Simulation summary

r2SCAN+rVV10 gives PtSe4Sn [P-3m1] a D(E) averaged from about 0.4 eV below to about 0.4 eV above EF of 0.111 states/eV per atom.
DFT-PBEsol predicts that As3In5NSb [Cm] has an a-axis lattice constant of 7.293 Å, a b lattice parameter of 4.192 Å, a c-axis lattice parameter of 17.61 Å, a calculated density of 5.823 g/cm^3, a ⟨dNN⟩ of 2.510 Å and an average distance from As to its 4 nearest neighbors of 2.610 Å.
DFT-HSE06 gives a neutral N interstitial in Zn2Ga [I4/mmm] (27-atom cell, Ga-rich) (remark: doubtful: it includes the strain energy of another functional's geometry) a formation energy E_f of 2.7 eV.
v2-sregTM predicts that Ba2RhPdGa [P4/nmm] has a D(E) averaged from about 0.4 eV below to about 0.4 eV above EF of 0.454 states/eV per atom.
DFT-r2SCAN predicts that a neutral Nb vacancy in NbCrPt6 [P4/mmm] (32-atom cell) has a mean outward relaxation of the nearest neighbours around the defect of -0.008 Å and a greatest distance moved by any host atom of 0.027 Å.
DFT-HSE06 gives AgAl2Au3Hg2Sc8 [Cm] a calculated band gap Eg of 0.0 eV.
DFT-PBEsol predicts that AlAu4Ti3 [I4/mmm] has an a-axis lattice constant of 4.404 Å, a c-axis lattice parameter of 13.57 Å, a calculated density of 12.09 g/cm^3, a ⟨dNN⟩ of 2.743 Å and a shortest interatomic distance of 2.728 Å.
DFT-r2SCAN gives Cd2P4PbSn [I-4] a cell volume per atom of 26 Å³/atom.
DFT-HSE06 gives the (100) surface of GaInSSe [Pmn2_1] (3.9 Å film) a calculated minimum direct band gap of 1.952 eV.
DFT-PBEsol gives Ag3Co5 [Imm2] a compression modulus of 174 GPa.
N12 predicts that LiRhSe2 [P-3m1] (remark: doubtful) has an average electronic part of the relative permittivity of 20.32 and a n∞ (orientational average) of 4.508.
DFT (LDA) gives a Cr-for-Ca substitution in fluorite calcium fluoride (1 in 8) a substitutional energy of 6.4 eV.
DFT-HSE06 predicts that AlGa8Ni6 [R-3] has a D(E) averaged from about 0.4 eV below to about 0.4 eV above EF of 0.214 states/eV per atom.
DFT-r2SCAN predicts that CrAu5 [Cmmm] has a D(E) averaged from about 0.4 eV below to about 0.4 eV above EF of 0.331 states/eV per atom and a largest atomic spin magnetic moment of 3.943 Bohr magnetons.
SOGGA11 gives neutral H at an interstitial site in Al4Co3Rh [P4/mmm] (32-atom cell, from the pure elements) (remark: doubtful: it includes the strain energy of another functional's geometry) a formation energy E_f of 1.0 eV.
DFT-r2SCAN predicts that the (001) surface of FeSb2 (iron diantimonide) [Pnnm] (7.8 Å film) (remark: doubtful: it includes the strain energy of another functional's geometry) has a surface formation energy of 1.2 J/m2.